Within DFT (r2SCAN), BN2 [Pa-3] is found to have a density of 3.66 g/cm³, an energy above competing phases of 1467 meV/atom, a cohesive energy of 4.71 eV/atom and a states at Fermi level of 0.23 per eV per atom.
AgZn2InS4 [I-42m] was studied in DFT (r2SCAN), where its density equals 4.56 g/cm³, its energy above competing phases equals 18 meV/atom and its cohesive energy equals 3.26 eV/atom.
ZnPdGa2Te5 [P21/m] was studied in r²SCAN+rVV10, where its density equals 6.15 g/cm³, its energy above competing phases equals 24 meV/atom, its cohesive energy equals 3.16 eV/atom and its states at Fermi level equals 0.09 per eV per atom.
FeCo5In2N2 [I4/mmm] was studied in DFT (r2SCAN), where its density equals 8.92 g/cm³, its energy above competing phases equals 75 meV/atom, its cohesive energy equals 4.28 eV/atom and its states at Fermi level equals 0.21 per eV per atom.
Within r²SCAN+rVV10, In2GeSe5 [Pc] is found to have a density of 5.06 g/cm³, an energy above competing phases of 14 meV/atom and a cohesive energy of 3.38 eV/atom.
SrCuScF6 [P-62m] was studied in DFT (r2SCAN), where its density equals 4.55 g/cm³, its energy above competing phases equals 175 meV/atom and its cohesive energy equals 5.12 eV/atom.
Within DFT (r2SCAN), Mg5(BO3)3F [Pnma] is found to have a density of 3.12 g/cm³, an energy above competing phases of -6 meV/atom and a cohesive energy of 5.95 eV/atom. Experiment gives it a density of 3.1 g/cm³ (calculated from X-ray cell, X-ray diffraction).
Within DFT (r2SCAN), La7B [Pmm2] is found to have a density of 5.86 g/cm³, a cohesive energy of 4.29 eV/atom and a states at Fermi level of 0.91 per eV per atom.
Within DFT (r2SCAN), LaSc3O6 [Pc] is found to have a density of 4.99 g/cm³, an energy above competing phases of 65 meV/atom and a cohesive energy of 7.09 eV/atom.
Within DFT (r2SCAN), YFe3Co2 [P6/mmm] is found to have a density of 7.14 g/cm³, an energy above competing phases of 70 meV/atom, a cohesive energy of 4.68 eV/atom and a states at Fermi level of 0.57 per eV per atom.
Within DFT (r2SCAN), CuRuO3 [P21/c] is found to have a density of 6.66 g/cm³, an energy above competing phases of 171 meV/atom and a cohesive energy of 4.60 eV/atom.
Within r²SCAN+rVV10, Sn2MoO4 [P21/c] is found to have a density of 6.61 g/cm³, an energy above competing phases of 51 meV/atom, a cohesive energy of 5.19 eV/atom and a states at Fermi level of 0.13 per eV per atom.
Gd4MgMnCr2O12 [P-1] was studied in r²SCAN+U, where its density equals 7.46 g/cm³ and its energy above competing phases equals 8 meV/atom.
Ge3MoN3 [P-1] was studied in DFT (r2SCAN), where its density equals 6.13 g/cm³, its energy above competing phases equals 59 meV/atom, its cohesive energy equals 4.72 eV/atom and its states at Fermi level equals 0.08 per eV per atom.
In2WN4 [R-3] was studied in DFT (r2SCAN), where its density equals 6.66 g/cm³ and its cohesive energy equals 4.76 eV/atom.
CaIr2O5 [Cmc21] was studied in DFT (r2SCAN), where its density equals 9.16 g/cm³, its energy above competing phases equals 43 meV/atom, its cohesive energy equals 5.32 eV/atom and its states at Fermi level equals 0.33 per eV per atom.
Within r²SCAN+rVV10, Ge2MoO7 [I212121] is found to have a density of 3.99 g/cm³, an energy above competing phases of 139 meV/atom and a cohesive energy of 5.25 eV/atom.
Within DFT (r2SCAN), Nb8Fe7CoSb8 [F-43m] is found to have a density of 8.65 g/cm³, an energy above competing phases of 22 meV/atom, a cohesive energy of 4.80 eV/atom and a states at Fermi level of 0.37 per eV per atom.
Ag2IrGa [Fm-3m] was studied in DFT (r2SCAN), where its density equals 12.54 g/cm³, its energy above competing phases equals 573 meV/atom, its cohesive energy equals 3.57 eV/atom and its states at Fermi level equals 0.44 per eV per atom.
TaRu3 [Pm-3m] was studied in DFT (r2SCAN), where its density equals 13.85 g/cm³, its energy above competing phases equals 65 meV/atom, its cohesive energy equals 6.91 eV/atom and its states at Fermi level equals 1.02 per eV per atom.
CsRbAu2 [I41/acd] was studied in DFT (r2SCAN), where its density equals 6.96 g/cm³, its energy above competing phases equals 66 meV/atom and its cohesive energy equals 2.34 eV/atom.
Mn3SiB [Pm-3m] was studied in DFT (r2SCAN), where its density equals 5.26 g/cm³, its cohesive energy equals 4.14 eV/atom and its states at Fermi level equals 0.481 per eV per atom.
NdCoIn2 [Pmma] was studied in DFT (r2SCAN), where its density equals 7.95 g/cm³, its energy above competing phases equals 118 meV/atom and its states at Fermi level equals 0.62 per eV per atom.
Within r²SCAN+rVV10, HfNiAs2 [C2/m] is found to have a density of 9.16 g/cm³, an energy above competing phases of 43 meV/atom, a cohesive energy of 5.16 eV/atom and a states at Fermi level of 0.31 per eV per atom.